RPBE//r2SCAN+rVV10 predicts that the etch step (*NH)(*O)2SiF + HF(g) + HF(g) → (*O)2SiF2···*NH2 + HF(g) (HF adding across the Si-N back bond, with a second HF as the proton's relay; NH in place of one of the site's O neighbours) on α-cristobalite SiO$_{2}$(101) with 4.9 single Si-OH groups per nm² (surface area of 1.63 nm² per cell) (remark: not checked against measurements) has a co-adsorption energy of both molecules before reaction (negative if bound) of -0.57 eV, a reaction energy (from the separated reactants to the separated products) of 0.27 eV, a reaction energy (from the separated reactants to the separated products, at the best site found) of 0.01 eV and a reaction energy (from the separated reactants to the adsorbed products, before desorption) of -0.22 eV.